HSE06 on r2SCAN geometries predicts that an O atom (bonded to 1 In, 1 Ga and 2 Zn at 1.90 to 2.22 Å) in amorphous InGaZnO4 of low density (5.53 g/cm³) (defect-free, quenched sample 4) (remark: such values missed their lab check; a learned potential made the glass) has a quadrupole coupling C_Q of ¹⁷O of 3.20 MHz.